TPSS gives the neutral V_As defect in wurtzite AlAs (48-atom host supercell) a total spin moment ms of the cell of 1 μ_B and a maximum local spin moment of 0.133 μ_B. optPBE-vdW predicts that the Ni_Cu defect in BaCu2Ga5 [Immm] (on 1 of 8 sublattice sites) (remark: doubtful: it includes the strain energy of another functional's geometry) has a ΔE_sub of -0.6 eV. r²SCAN predicts that V substituting for Sn in Au5Sn [R32] (1 in 4) has a lattice parameter a of 5.074 Å, a c of 14.61 Å, a mean dopant–neighbour distance over the 12 closest atoms of 2.886 Å and a change in cell volume per atom of -1.506 %. r²SCAN predicts that Br5Cs2Li2Na [C2/m] has a reciprocal of the direction-averaged inverse hole effective mass of 1.358 mₑ.